Calculated properties

| Compound | Symmetry | Method | Result |
|---|---|---|---|
| Nb2LaFr3O8 | P-3m1, trigonal | HSE06 | calculated min. direct gap 5.73 eV; bandgap calculated with spin–orbit coupling (SOC) 5.64 eV; calculated minimum direct band gap with spin-orbit coupling 5.68 eV |
| PuFr2O4 | I4/mmm, tetragonal | HSE06 | calculated min. direct gap 2.49 eV |
| VNa3O2S2 | Pbca, orthorhombic | HSE06 | calculated min. direct gap 3.42 eV; bandgap calculated with spin–orbit coupling (SOC) 3.37 eV |
| TaBa3N3Cl2 | P63cm, hexagonal | HSE06 | calculated min. direct gap 3.05 eV; bandgap calculated with spin–orbit coupling (SOC) 2.96 eV; calculated minimum direct band gap with spin-orbit coupling 3.04 eV |